ordered Ba0.5Sr0.5ZnO2 (space group No. 31) / PBEsol / average high-frequency dielectric constant 4.453 / zero-frequency electronic refractive index (directional average) 2.110
CsRbAuP (space group No. 40) / EV93 (remark: doubtful) / average high-frequency dielectric constant 5.990 / zero-frequency electronic refractive index (directional average) 2.447
ordered Cd0.25Zn0.75Te0.5S0.5 (space group No. 38) / r2SCAN (remark: doubtful) / average high-frequency dielectric constant 6.779 / zero-frequency electronic refractive index (directional average) 2.604
strontium orthovanadate (space group No. 166), -3.6% biaxial strain in the (0001) plane / PBEsol / average high-frequency dielectric constant 4.047 / zero-frequency electronic refractive index (directional average) 2.012 / birefringence (ne − no) 0.004